Calculated properties

rVV10 gives Sn₂Pb₅GeTe₂Se₆ (Cm, no. 8) a Ge–neighbour distance averaged over the 3 closest atoms of 2.697 Å and a Pb–neighbour distance averaged over the 3 closest atoms of 3.023 Å.
r2SCAN meta-GGA predicts that SnGeSi₅C₅ (Cm, no. 8) has a Ge–neighbour distance averaged over the 3 closest atoms of 1.983 Å and a Sn–neighbour distance averaged over the 3 closest atoms of 2.763 Å.